Task: estimate the HSE06 result for As substituting for Te (site 3 of 4) in MgZn6S3Te4 (Cm) (1 in 12) (remark: doubtful).
Answer: net spin magnetic moment per cell 0.500 μB and maximum atom-resolved spin moment 0.104 μB

Q: What does HSEsol give for a Bi dopant on a Ni site (site 1 of 2) in Ni4BaO8 (R-3m) (with 25% bismuth)?
A: The net spin magnetic moment per cell is 3 μB and the maximum atom-resolved spin moment is 0.896 μB.

Task: estimate the r²SCAN result for a Mn dopant on an Au site (site 2 of 2) in Au3TlO6 (C2/m) (substituted fraction x = 1/9).
Answer: net spin magnetic moment per cell 4 μB and maximum atom-resolved spin moment 3.330 μB

Q: What does LDA give for an In dopant on a Hg site in HgCuAgSiSe4 (I-4) (substituted fraction x = 1/4) (remark: doubtful)?
A: The net spin magnetic moment per cell is 0.000 μB and the maximum atom-resolved spin moment is 0.000 μB.

Q: What does PBEsol give for a Gd dopant on a Sc site in 2H-CuScO2 (P63/mmc) (substituted fraction x = 1/8)?
A: The net spin magnetic moment per cell is 7 μB and the maximum atom-resolved spin moment is 6.737 μB.

Q: What does r²SCAN give for a W dopant on a Cd site in wurtzite cadmium selenide (P63mc) (substituted fraction x = 1/18) (remark: doubtful)?
A: The net spin magnetic moment per cell is 0.250 μB and the maximum atom-resolved spin moment is 0.181 μB.

Q: What does AM05 give for S substituting for Cl (6-fold site) in Cs2ScCl5 (P4/mmm) (1 in 20)?
A: The net spin magnetic moment per cell is 1 μB and the maximum atom-resolved spin moment is 0.652 μB.

Q: What does r2SCAN+D3(BJ) give for a Sn dopant on an As site (site 4 of 4) in Al2In3PAs4 (Imm2) (substituted fraction x = 1/20) (remark: doubtful: the moment doesn't fit the electron count, so bands are partly filled on this k-mesh)?
A: The net spin magnetic moment per cell is 0.534 μB and the maximum atom-resolved spin moment is 0.085 μB.

Q: What does r²SCAN give for a Bi dopant on a Se site (next to 1 Ca, 4 Mg and 1 Mn) in MnMg2CaSe4 (Fmmm) (substituted fraction x = 1/16)?
A: The net spin magnetic moment per cell is 1 μB and the maximum atom-resolved spin moment is 4.500 μB.

Q: What does mBEEF give for a Hg dopant on a B site in CuBC4N4 (copper(I) tetracyanoborate) (P-43m) (substituted fraction x = 1/4)?
A: The net spin magnetic moment per cell is 1 μB and the maximum atom-resolved spin moment is 0.214 μB.

Q: What does TASK give for a neutral Cs vacancy in Cs2FeNiC6N6 (Fm-3m) (32-atom cell)?
A: The net spin magnetic moment per cell is 5.008 μB and the maximum atom-resolved spin moment is 1.753 μB.

Q: What does r2SCAN+rVV10 give for an Ag dopant on a Ca site in FeCaO2Cl (C2/m) (substituted fraction x = 1/6) (remark: not the ground state)?
A: The net spin magnetic moment per cell is 29 μB and the maximum atom-resolved spin moment is 3.919 μB.

Q: What does PBEsol give for a N dopant on an O site (site 4 of 5) in Na2H4NiSe2O10 (P-1) (substituted fraction x = 1/20)?
A: The net spin magnetic moment per cell is 5 μB and the maximum atom-resolved spin moment is 1.658 μB.

Q: What does WC give for a neutral In antisite on the P site (site 1 of 4) in GaIn2P3 (Pmm2) (24-atom host supercell) (remark: doubtful: the moment doesn't fit the electron count, so bands are partly filled on this k-mesh)?
A: The net spin magnetic moment per cell is 0.724 μB and the maximum atom-resolved spin moment is 0.180 μB.

Q: What does vdW-DF2 give for Ti substituting for Ag in AgNCO (Cmcm) (8.33% Ti) (remark: doubtful: the moment doesn't fit the electron count, so bands are partly filled on this k-mesh)?
A: The net spin magnetic moment per cell is 1.49 μB and the maximum atom-resolved spin moment is 1.199 μB.

Task: estimate the MVS result for Ag substituting for Ge in ilmenite-type ZnGeO3 (R-3) (1 in 8).
Answer: net spin magnetic moment per cell 0.998 μB and maximum atom-resolved spin moment 0.360 μB

Task: estimate the LDA result for a neutral Sn antisite on the Li site (site 1 of 2) in wurtz-kesterite SnCoLi2S4 (32-atom host supercell).
Answer: net spin magnetic moment per cell 11 μB and maximum atom-resolved spin moment 2.188 μB

Task: estimate the PBEsol result for a Se dopant on a Cl site (3-fold site) in Mn3Na2Cl8 (R-3m) (substituted fraction x = 1/16).
Answer: net spin magnetic moment per cell 29 μB and maximum atom-resolved spin moment 4.321 μB

Q: What does PBEsol give for a Zr dopant on a Mg site (3-fold site) in Mg3BN3 (magnesium boron nitride) (P63/mmc) (substituted fraction x = 1/18) (remark: doubtful)?
A: The net spin magnetic moment per cell is 0.237 μB and the maximum atom-resolved spin moment is 0.055 μB.

Q: What does r2SCAN+rVV10 give for a neutral Se antisite on the Ga site in Ga2Se3 (gallium(III) selenide) (I41md) (40-atom host supercell)?
A: The net spin magnetic moment per cell is 1 μB and the maximum atom-resolved spin moment is 0.333 μB.

Task: estimate the PBEsol result for a C dopant on a P site in InNaK2P2 (C2/c) (substituted fraction x = 1/8).
Answer: net spin magnetic moment per cell 1 μB

Task: estimate the PBEsol result for a Co dopant on an Al site in chalcopyrite copper aluminum ditelluride (substituted fraction x = 1/8).
Answer: net spin magnetic moment per cell 2.001 μB and maximum atom-resolved spin moment 1.617 μB

Task: estimate the LDA result for Ru substituting for Be in zinc-blende BeSe (F-43m) (1 in 27).
Answer: net spin magnetic moment per cell 1.999 μB and maximum atom-resolved spin moment 1.209 μB

Task: estimate the WC result for a Se dopant on a Br site (4-fold site) in Cu2RbBr3 (Cmcm) (substituted fraction x = 1/12).
Answer: net spin magnetic moment per cell 0.990 μB and maximum atom-resolved spin moment 0.200 μB